Simulation summary

When a complex of an indium vacancy and substitutional hafnium on the indium site (V_In–Hf_In) in InGaZnO₄ in P2/m (Ga and Zn ordered in rows, charge -1, spin 1/2, on the In site with 6 O at a mean 2.19 Å and the In site with 6 O at a mean 2.19 Å, about C1 symmetry, nucleus: In with 6 O at 2.13 to 2.21 Å, 5.06 Å from the atom with the most spin) is calculated with HSE06 (remark: the isotropic part lacks core polarization), the ¹¹⁵In HFC tensor principal value closest to zero is -5.51 MHz, the indium-115 hyperfine tensor eigenvalue with the second-largest absolute value is -6.21 MHz and the ¹¹⁵In HFC tensor principal value of greatest magnitude is -6.40 MHz. When an O atom (bonded to 1 In and 3 Zn; 2.71 Å from the defect) at an O vacancy holding one H (charge -1; as H on metal; the missing O was bonded to 1 In, 1 Ga and 2 Zn; nearest metals Zn at 2.0 Å, Ga at 2.0 Å, In at 2.1 Å, Zn at 2.3 Å and Zn at 3.4 Å) in amorphous multicomponent oxide with In, Ga and Zn cations in a mole ratio of 1:1:2 is calculated with r²SCAN (remark: such values missed their lab check; a learned potential made the glass; it may ionize in a larger cell; metals trap two of the electrons, and in HSE06 such forms are almost never as stable as charge +1), the NQCC C_Q for ¹⁷O is 5.30 MHz and the asymmetry parameter η of the electric field gradient tensor is 0.41. We ran r²SCAN on interstitial H in alpha-AlF3 in R-3c and found that its distance between H and its nearest neighbor F in the +1 charge state is 1.13 Å and its distance between H and its nearest neighbor Al in the -1 charge state is 1.69 Å. We ran LAK on r2SCAN geometries on an O atom (neighbours Ga at 1.86 Å (which has 3 O), Ga at 1.88 Å (4 O), Zn at 1.96 Å (4 O); 2.74 Å from the defect) at an O vacancy holding one H (charge 0; as H on metal; the missing O was bonded to 1 Ga and 3 Zn; nearest metals Zn at 1.4 Å, Ga at 1.8 Å, Ga at 3.2 Å, Zn at 3.4 Å and Ga at 3.6 Å) in amorphous In-Ga-Zn oxide (In:Ga:Zn = 1:3:2) (remark: a learned potential made the glass; this form is never the stable one in HSE06) and found that its s-like net spin within the atom's PAW radius is 0.006 electrons and its p contribution to the atom's net spin in its projector augmented-wave (PAW) sphere is 0.057 electrons. When the elementary step C₂H₄* → CH₂CH* + H* on CH-covered Rh(111) with 4.0 preadsorbed CH per nm² (1.01 nm² surface supercell) is calculated with rev-vdW-DF2 (remark: this method missed its lab check on clean surfaces' barriers), the Ea from the adsorbed reactant is 0.34 eV, the reverse activation barrier from the separately adsorbed products is 0.45 eV and the transition-state destabilisation relative to the clean surface, both energies referenced to the gas (positive = less stable) is 0.08 eV. When the gas-phase reaction MoCl4(PMe3)2 + NH3 → MoCl3(NH2)(PMe3)2 + HCl is calculated with transition-state theory on ωB97M(2)//PBE0-D3(BJ) (remark: not checked against measurements; a lower saddle may have been missed; the barrier from the reactants' complex may be much higher), the log10 of the effective first-order rate constant in s⁻¹ for 100 Pa of coreactant at 200 °C is -5.4, the log10 of the effective first-order rate constant in s⁻¹ for 100 Pa of coreactant at 300 °C is -4.2 and the log10 of the effective first-order rate constant in s⁻¹ for 100 Pa of coreactant at 400 °C is -3.4. When the gas-phase ligand exchange WH2Cp2 + SiH2Cl2 → WHCp2Cl + SiH3Cl is calculated with ωB97M-V//ωB97X-D3(BJ), the Eckart tunneling correction factor for the highest transition state at 100 °C is 1, the Eckart tunneling correction factor for the highest transition state at 200 °C is 1, the Eckart tunneling correction factor for the highest transition state at 300 °C is 1 and the Eckart tunneling correction factor for the highest transition state at 400 °C is 1. When Ag replacing Ru at the coherent twin interface with (101̄2) twin plane in Ru in P6₃/mmc is calculated with r²SCAN, the net Bader charge on Ag at the tighter of the fault-plane sites is -0.16 e, the distance from Ag to its nearest atom, on the tighter site in the fault plane is 2.588 Å, the Bader charge of Ag far from the fault is -0.12 e, the shortest bond length of Ag in the bulk-like region away from the fault is 2.697 Å and the defect relaxation volume away from the fault, in the bulk-like region is 3.0 Å3. When the reaction O-[C4H12NSi]* + Ru(EtCp)(NC4H4) → O-Ru(NC4H4)* + [C4H12NSi]EtCp (Ru(EtCp)(NC4H4) = (ethylcyclopentadienyl)(pyrrolyl)ruthenium) at a full inhibitor layer of bis(dimethylamino)dimethylsilane (bound by SiMe2(NMe2)2 + H* → SiC4H12N* + C2H7N; 2.1 per nm²) on OH-terminated amorphous SiO₂ (4.1 OH nm⁻²) (1.45 nm² surface unit cell, gas-phase pressure of 10 Pa) is calculated with transition-state theory on optB88-vdW//r2SCAN+rVV10 (remark: not checked against measurements; a higher saddle may lie on the way; from a constrained structure, not a true saddle; one patch of a glass that a learned potential made; the slab has a lower form; with estimated vibrations), the log10 of the net turnover frequency in s⁻¹ at 150 °C, neglecting competing reactions is -36.9, the log10 of the net turnover frequency in s⁻¹ at 250 °C, neglecting competing reactions is -29.1 and the log10 of the net turnover frequency in s⁻¹ at 350 °C, neglecting competing reactions is -24.3. We ran vdW-DF2 on Ti(NMe2)4 adsorbed on θ-TaN(0001), with a full layer of NH in the places of the next N (undissociated, 1.12 molecules/nm²) (remark: not checked against measurements; an idealized termination) and found that its electronic adsorption energy ΔE_ads, exothermic negative is -0.79 eV. When the gas-phase reaction SbH2(NHtBu) → SbH2(NH2) + Me2C=CH2 is calculated with ωB97M(2)//PBE0-D3(BJ) (remark: not checked against measurements), the ΔH‡_298K for a single step is 280.5 kJ/mol. We ran DD-r2SCAN on Mn on La's site in hexagonal La2O3 in P-3m1 (in its lowest form at each charge) (remark: not checked against measurements) and found that its Ω_rel at q = 0 is -5.4 Å3. When the gas-phase dissociation GaMe2(NiPr2) → GaMe2 + NiPr2 is calculated with r2SCAN-D4//ωB97X-D3(BJ) (remark: not checked against measurements), the bond dissociation energy at 0 K is 3.09 eV. When Zr in place of Hf at the 180° domain wall on (100) in polar orthorhombic (Pca21) HfO2 (with the tetragonal pattern reversed and the polar layers in register, charge 0, defect at (0, 0, 0) of the non-polar parent's cell, one defect per 51 Å² of wall) is calculated with PBEsol on r2SCAN+rVV10 geometries (remark: not checked against measurements), the defect binding energy at the domain wall, where positive values favor binding is 0.029 eV and the absolute value of the defect energy difference between the two domains is 0.000 eV. We ran ωB97M-V//ωB97X-D3(BJ) on gaseous WBr5⁻ (triplet, anion of: tungsten pentabromide) (remark: the singlet is spin-contaminated, so the true gap is probably about twice this) and found that its singlet–triplet splitting ΔEST (singlet minus triplet, no ZPE) is 0.34 eV. When the aqueous equilibrium [Co(C2H3O2)(H2O)5]⁺ ⇌ [Co(C2H3O2)(OH)(H2O)4] + H⁺ (ligand, in any protonation state: acetate) is calculated with ωB97M-V/C-PCM//B3LYP-D4 with no outer waters and a literature proton hydration energy (remark: the same calculation in ωB97M-V/SMD missed its lab check), the acid ionization constant (pK_a) at 25 °C is 10.4. When the reaction OH* + aniline → NHPh* + H2O on OH- and NH-terminated β-Si₃N₄(0001) (6.0 OH/nm², 6.0 NH/nm²) (1.50 nm² surface unit cell, gas-phase pressure of 10 Pa) is calculated with transition-state theory on ωB97M-V//r2SCAN+rVV10 (remark: r2SCAN+rVV10 missed its lab check on sticking probabilities; the slab has a lower form), the Arrhenius activation energy of the reaction from the adsorbed state at 250 °C is 2.57 eV, the base-10 logarithm of the unimolecular rate constant from the adsorbed state in s⁻¹ at 250 °C is -13.0, the decadic logarithm of the reverse reaction rate constant, k in s⁻¹, at 250 °C is -4.2 and the log10 of the reaction probability per surface collision at 250 °C is -23.5. We ran r2SCAN with semicore states on an O atom (bonded to 2 Ga and 1 Zn at 1.87 to 1.91 Å) in amorphous Ga-Zn oxide (Ga:Zn = 2:1) (defect-free, quenched sample 2) (remark: such values missed their lab check; a learned potential made the glass) and found that its NQCC C_Q for ¹⁷O is 5.22 MHz. We ran r²SCAN on an In atom (bonded to 6 O; 3.70 Å from the defect) at an O vacancy (charge 0; the missing O was bonded to 2 In, 1 Ga and 1 Zn; nearest metals Zn at 1.7 Å, Ga at 1.7 Å, In at 2.6 Å, In at 3.0 Å and In at 3.7 Å) in amorphous multicomponent oxide with In, Ga and Zn cations in a mole ratio of 3:2:1 (remark: such values missed their lab check, which had only other elements; a learned potential made the glass) and found that its ¹¹⁵In C_Q is 197 MHz and its asymmetry parameter η of the electric field gradient tensor is 0.48. We ran detailed balance with unit sticking on rev-vdW-DF2 on N2O adsorbed on Co(0001) (remark: this method missed its lab check on binding energies; some starts fell apart, so it may be short-lived) and found that its base-10 logarithm of the desorption rate constant in s⁻¹ at 200 °C is 7.7, its base-10 logarithm of the desorption rate constant in s⁻¹ at 300 °C is 9.2 and its base-10 logarithm of the desorption rate constant in s⁻¹ at 400 °C is 10.2. We ran RPBE on LiNbO3 in R3c (LiNbO3-type structure, in shear on (11-20) along [1-100], other stresses relaxed) (remark: the same calculation in r2SCAN missed its lab check; the crystal gives way abruptly) and found that its theoretical shear strength at the first true-stress peak is 4.57 GPa. When substitutional iridium on the hafnium site (Ir_Hf) in monoclinic HfO₂ in P2₁/c (total magnetic moment 1 μB for q = 0 and 0 μB for q = -1) is calculated with HSE06, the (0/-) acceptor level above the valence band is 2.61 eV and the (0/-) acceptor level below the conduction band is 3.11 eV. We ran RPBE-D3//r2SCAN+rVV10 on SiH(NMe2)3 adsorbed on Si(100)-(2×1), with one OH and one H on each dimer, and every OH on the same side of the row (undissociated, 0.85 molecules/nm²) (remark: not checked against measurements) and found that its electronic adsorption energy ΔE_ads, exothermic negative is -0.77 eV. When an O atom (bonded to 4 Ga; 2.78 Å from the defect) at an O vacancy holding one H (charge +1; as H on metal; the missing O was bonded to 2 Ga and 1 Zn; nearest metals Ga at 1.9 Å, Ga at 2.0 Å, Ga at 3.2 Å, Ga at 3.3 Å and Zn at 3.5 Å) in amorphous Ga-Zn oxide (Ga:Zn = 5:1) is calculated with r²SCAN (remark: such values missed their lab check; a learned potential made the glass), the NQCC C_Q for ¹⁷O is 3.40 MHz and the asymmetry parameter η of the electric field gradient tensor is 0.76.